Calculated properties

wurtzite MgO with 4 Zn for Mg in 16 formula units, one quasi-random cell, stress-free | r²SCAN+rVV10 (remark: not checked against measurements; the wurtzite cell's phonons weren't tested) | energy relative to rock salt: 110.0 meV per formula unit